DFT results

Task: estimate the rev-vdW-DF2 result for F out-diffusion at the Al/Co-terminated CoAl(110) surface (the most weakly bound atom of an adsorbed layer of 4.4 F atoms/nm² (3 per cell), with the others left on the surface, from its most stable site up to 2.15 Å deep to that on the surface) (remark: not checked against measurements).
Answer: overall barrier height excluding zero-point energy 0.08 eV, ZPE(TS) − ZPE(IS) -0.03 eV and pre-exponential factor k$_{0}$ of the rate coefficient at 300 °C 8.7e+12 s⁻¹

Q: What does PBEsol ΔSCF on r2SCAN+rVV10 geometries give for a C atom (in CHO2; bonded to H and 2 O) of reacted HCOOH (split into CHO2 (on Hf) and H (on O)) on amorphous HfO$_{2}$ surface with F at an areal density of 6.7 atoms/nm² (coverage 0.84 per nm²) (remark: its lab check passed, but had no case like this; one small patch, and a learned potential made the glass; the surface is metastable, as it has a lower form; other products may be lower; less sure, as electrons probably drifted into a level that the hole pulls down)?
A: The C 1s BE (vs. E$_{vac}$ of the adsorbate-free surface, one-point calibration to experiment) is 293.91 eV.

Task: estimate the r2SCAN+rVV10 on r2SCAN geometries result for decohesion between adjacent (011) planes in PtSi in Pnma, #62 (MnP-type structure, axes b < a < c, cut between atomic planes 1.03 Å apart, with Si outermost on both sides) (remark: not checked against measurements; in r2SCAN the structure is unstable, or nearly so, even before it's strained).
Answer: relaxed work of separation W$_{sep}$ in the 1×1 surface cell (both surfaces combined) 3.01 J m-2, ideal work of separation W$_{sep}$ to create two unrelaxed surfaces 3.45 J m-2 and peak cohesive stress in unrelaxed cleavage, approximated by the stress at r2SCAN's peak-stress opening 24.6 GPa

Task: estimate the B3LYP-D4/C-PCM result for the aqueous cleavage of the Si-O bond of Si(OH)2-O in the ring Si(OH)2O(SiH2O)4 (a cluster model of SiO2) by HO2⁻ (keeping its O-O bond) (3 further explicit waters, etchant at 1 mol/L, associative path) (remark: this method missed its lab check).
Answer: G(top) − G(bottom) at 25 °C for the two points that set the ωB97M-V barrier 70.8 kJ/mol

Task: estimate the GGA-PBEsol result for (Be, Hf)-codoped GaN in the rocksalt structure (25% and 25% of cation sites, respectively) (stress-free, one quasi-random Ga24Be12Hf12N48 cell) (remark: the same calculation in r2SCAN+rVV10 missed its lab check).
Answer: ΔE relative to wurtzite 382.0 meV per formula unit

Q: What does HSE give for Rh on Al's site in CuAu-ordered GaAlAs2 in P-4m2 (an ordered alloy) (remark: less sure for a partly filled d or f shell)?
A: The charge-state transition level (+/0) referenced to the VBM is 0.46 eV, the donor ionization energy (+/0) is 1.38 eV, the acceptor ionization energy (0/−) is 0.85 eV and the charge-state transition level (0/−) under the CBM is 0.99 eV.

Task: estimate the r2SCAN+rVV10 result for the band of the Si-O stretch of OH bonded to Hf and Si (one mode per cell) at the reacting site after the step Hf-O-H* + ZnEt2 → Hf-O-ZnEt* + C2H6 (earlier: HfCl4 binds at O-H and loses Cl as HCl, then H2O replaces the grafted group's Cl with OH, releasing HCl (three times)) on (101) surface of α-cristobalite SiO$_{2}$ with 4.9 Q³ silanols/nm² (1.6 nm² cell) (remark: the product may have lower forms).
Answer: bond length averaged over the stretching bonds 1.669 Å and bond-projected interatomic force constant in Cartesian coordinates 19.7 eV/Å²

Q: What does GGA-PBEsol give for the band of the O-H stretch of OH bonded to Si (3 modes per cell) at the reacting site before the step O-H* + HfCl4 → O-HfCl3* + HCl on Si$_{0.5}$Ge$_{0.5}$(100) bearing OH at the Si end and H at the Ge end of each dimer, zigzagging along the dimer row (1.2 nm² cell) (remark: not checked against measurements; one random arrangement of the alloy; rough, from few k-points)?
A: The total in-plane IR intensity per cell (both components added) is 220 km/mol.

Task: estimate the HSE result for oxygen interstitial defect in a-In-Ga-O, In/Ga = 1/1 (at a site where it rests at charge 0 as a peroxide ion, with O bonded to In at 2.26 Å, In at 2.31 Å, In at 2.41 Å, and O bonded to In at 2.16 Å, In at 2.30 Å) (remark: a learned potential made the glass; not checked against measurements, and a related check on crystals missed; a single hole may be bound too weakly; one site in one model; a lower form of another sort isn't counted).
Answer: charge-state transition level (0/−) under the CBM 0.63 eV, charge-state transition level (−/2−) under the CBM 1.56 eV, acceptor ionization energy (0/−) 1.93 eV and charge-state transition level (−/2−) referenced to the VBM 0.99 eV

Task: estimate the PBEsol on HSE06 geometries result for vanadium (V, which isn't a vacancy) on Al's site in wurtzite AlN in P63mc (charge -1, spin 3/2, about C1 symmetry, nucleus: Al with 4 N at 1.84 to 1.91 Å, 3.14 Å from the atom with the most spin) (remark: the isotropic part lacks core polarization).
Answer: isotropic component of the aluminum-27 hyperfine interaction 6.34 MHz and ²⁷Al anisotropic hyperfine constant b (A∥ = a + 2b) 0.40 MHz

Q: What does r2SCAN with a full core hole give for a random O atom in a-In–Ga–Zn–O with cation ratio In:Ga:Zn = 2:3:1 (defect-free) (remark: such values missed their lab check; a learned potential made the glass)?
A: The O K-edge XAS onset energy averaged over the 3 sites coordinated by 1 In, 1 Ga and 1 Zn (at a cross section of 0.25 Mb, broadened by 1 eV, aligned to the experimental ZnO peak) is 532.18 eV, the centroid of the O K-edge X-ray absorption spectrum between 528 and 548 eV, broadened by 1 eV, aligned to the experimental peak of ZnO and averaged over 64 sites is 538.57 eV, the O K-edge absorption centroid (528–548 eV, 1 eV broadening, calibrated to the measured ZnO peak, minimum over 64 sites) is 538.12 eV, the centroid energy E$_{c}$ of the O K-edge X-ray absorption spectrum (integration window 528–548 eV, 1 eV broadening, measured ZnO peak as energy calibrant, largest value for 64 sites) is 539.11 eV, the dispersion (1 s.d.) of oxygen K-edge X-ray absorption centroids across 64 sites is 0.21 eV and the centroid of the O K-edge X-ray absorption spectrum from 528 to 548 eV, broadened by 1 eV, aligned to the experimental peak of ZnO and averaged over the 7 O sites coordinated by 2 Ga and 1 Zn is 538.69 eV.

Q: What does PBEsol on HSE06 geometries give for the Si–H complex (Si$_{Hf}$–H$_{i}$) in hafnon (HfSiO$_{4}$) (charge 0, spin 1/2, about C1 symmetry, nucleus: O with 1 Si at 1.61 Å and 1 Hf at 2.15 Å, 2.54 Å from the atom with the most spin) (remark: this charge is never the stable one)?
A: The isotropic hyperfine parameter a for ¹⁷O is -75.5 MHz, the ¹⁷O anisotropic hfi parameter (A∥ − a)/2 is -8.20 MHz and the Voronoi spin population of the atom is 0.064 electrons.

Q: What does GGA-PBEsol give for the Ge interstitial (Ge$_{i}$) in zinc-blende ZnS (in the lowest form on its migration path) (remark: a rival form or path lies close; not checked against measurements)?
A: The lowest principal elastic dipole moment at charge 0 (positive sign: defect expands the lattice) is 12.8 eV, the median of the three elastic dipole tensor eigenvalues for the defect with charge 0 (positive when the crystal tends to expand) is 12.8 eV and the largest eigenvalue of the defect force-dipole tensor at charge 0 (positive when the defect expands the lattice) is 18.5 eV.

Task: estimate the r²SCAN result for an O atom (bonded to 2 Ga and 1 Zn; 3.65 Å from the defect) at an O vacancy (charge +2; the missing O was bonded to 2 Ga and 2 Zn; nearest metals Ga at 2.2 Å, Ga at 2.4 Å, Zn at 2.5 Å, Zn at 2.8 Å and Ga at 3.4 Å) in amorphous Ga-Zn oxide (Ga:Zn = 5:1) (remark: such values missed their lab check; a learned potential made the glass).
Answer: C_Q(¹⁷O) 5.39 MHz and quadrupolar asymmetry parameter η$_{Q}$ 0.73

Task: estimate the LAK on r2SCAN geometries result for an In atom (neighbours O at 2.12, 2.13, 2.14, 2.14 and 2.15 Å; H at 2.07 Å; nearest metal Zn at 2.92 Å; 2.07 Å from the defect) at an O vacancy holding one H (charge 0; as H on metal; the missing O was bonded to 3 In; nearest metals Ga at 2.0 Å, In at 2.3 Å, In at 2.3 Å, In at 2.6 Å and In at 3.7 Å) in amorphous In-Ga-Zn oxide (In:Ga:Zn = 4:1:1) (remark: a learned potential made the glass; the structure isn't a minimum in HSE06; it may ionize in a larger cell; this form is never the stable one in HSE06).
Answer: s-projected atomic spin population (PAW sphere) 0.004 electrons, atomic p spin population (PAW sphere) 0.010 electrons and spin-up minus spin-down d occupation in the atom's PAW sphere 0.006 electrons

Q: What does HISS + one-dimensional multiphonon theory with HSE06 coupling give for the C–C complex (C$_{Si}$–C$_{Si}$) in β-Si$_{3}$N$_{4}$ in P6$_{3}$/m, #176 (net spin 1 μB at charge +1 and 0 μB at charge 0, in a metastable form at charge +1) (remark: the pair isn't bound at some charges; such values missed their lab check badly, and real capture can be far faster)?
A: The σ$_{p}$ (direct multiphonon, 300 K, q = 0) is 1.5e-14 cm².

Task: estimate the ωB97X-D3(BJ) result for gaseous Mg(SiMe3)Cl⁺ (doublet, cation of: chloro(trimethylsilyl)magnesium).
Answer: charge on the Mg atom from Hirshfeld population analysis (HPA) 0.77 e, Hirshfeld charge on the trimethylsilyl ligand 0.52 e, charge on the Cl atom from Hirshfeld population analysis (HPA) -0.28 e, Hirshfeld spin population on the Mg atom 0.33, SiMe3 Hirshfeld spin population 0.63 and Hirshfeld spin population on the Cl atom 0.04

Task: estimate the HSE result for an H interstitial near the interface of pseudomorphic Al$_{0.5}$Ga$_{0.5}$N with GaN(0001) (5.3 Å into the GaN from interface 1, the Ga face, (0001), of GaN against Al0.5Ga0.5N, bonded to 1 N at charge +1, bonded to 3 Ga at charge -1) (remark: one site in one model; a metastable level; this method missed its lab check).
Answer: thermodynamic charge transition level ε(0/-1) referenced to the GaN valence band maximum 2.03 eV, E$_{CBM}$(GaN) − ε(0/-1) 1.18 eV and E$_{CBM}$(Al$_{0.5}$Ga$_{0.5}$N) − ε(0/-1) 1.66 eV

Q: What does TASK on r2SCAN geometries give for cubic BN (F-43m) doped with Ge on 6.25% of the N sites (5.3×10²¹ cm⁻³) (periodic array of neutral dopants, at the undoped r2SCAN lattice, site symmetry -43m, no spin-orbit coupling) (remark: not checked against measurements; another form is close in energy, and other methods may prefer it; its carriers are neither clearly free nor bound; the valence band edge is ill-defined)?
A: The calculated mean energy of the majority-spin Ge p level in the gap relative to the VBM is 1.59 eV, the calculated bottom of the Ge p in-gap level in the majority-spin channel, referenced to the valence band maximum is 1.15 eV, the calculated upper edge of the majority-spin Ge p in-gap level relative to the VBM is 2.11 eV, the majority-spin Ge p gap-state occupancy is 99 % and the localisation on Ge of the majority-spin Ge p defect level in the gap is 35 %.

Q: What does r²SCAN give for indium interstitial in amorphous Ga$_{2}$O$_{3}$ (charge +3, mean over cells' lowest sites) (remark: a learned potential made the glass)?
A: The net Bader charge of In is 1.98 e and the total magnetic moment is 0.0 μB.

Task: estimate the RPBE//r2SCAN+rVV10 result for the removal of one surface atom as Pd(g) on Pd(100) + 19.8 Cl/nm² (adsorbed on the bare surface) (1.21 nm² cell) (remark: not checked against measurements; a rebuilt layer, which a real surface needn't reach; an upper bound; its electronic state is in doubt; r2SCAN+rVV10's magnetism here may be an artefact).
Answer: energy cost of removal at the easiest site found, with any ligands abstracted from the surface 3.11 eV

Task: estimate the HSE result for Fe on a lattice site (Fe$_{C}$) in C in Fd-3m, #227 (in its lowest form at each charge).
Answer: formation enthalpy change ΔH$_{f}$ of the defect (q = -1, E$_{F}$ = E$_{VBM}$) at -1.5% hydrostatic volumetric strain 382 meV, formation enthalpy change ΔH$_{f}$ of the defect (q = -1, E$_{F}$ = E$_{VBM}$) at +1.5% hydrostatic volumetric strain -375 meV, change in defect formation energy at -2% biaxial strain in the (001) plane, most favorable orientation, charge state -1, Fermi level at the VBM 629 meV, change in defect formation energy at +2% biaxial strain in the (001) plane, most favorable orientation, charge state -1, Fermi level at the VBM -1268 meV and formation energy at -1% strain under [110] uniaxial stress relative to the unstrained crystal, charge state -1, energetically most favourable orientation, Fermi level at the valence band maximum 126 meV

Task: estimate the optB88-vdW//rev-vdW-DF2 result for the reaction Co(iPr-dad)2* → Co(iPr-dad)* + iPr-dad* on Si-terminated CoSi2(111) precovered with 16.1 Si per nm² (1.49 nm² cell, iPr-dad: 1,4-diisopropyl-1,4-diazabutadiene) (remark: the same calculation in rev-vdW-DF2 missed its lab check on clean surfaces' barriers; the surface itself rearranges; only an estimate, as no saddle converged; it binds differently on the clean surface).
Answer: difference in gas-referenced transition-state energy between the covered and clean surfaces (covered − clean) 0.82 eV

Q: What does r²SCAN give for (Be, Ti)-codoped GaN in the rocksalt structure (12.5% and 12.5% of cation sites, respectively) (stress-free, one quasi-random Ga36Be6Ti6N48 cell) (remark: the same calculation in r2SCAN+rVV10 missed its lab check)?
A: The ΔE relative to wurtzite is 716.4 meV per formula unit.